Computed values

formula, case, method, remark, "impurity segregation energy from substitutional solution in bulk molybdenum, energetically most favourable site (negative if bound) [eV]"
In at a Σ = 13 (431)[1̄11] symmetric tilt GB in body-centred cubic Mo, 1.01 nm² per solute atom, DFT (r2SCAN), this method missed its lab check, -0.79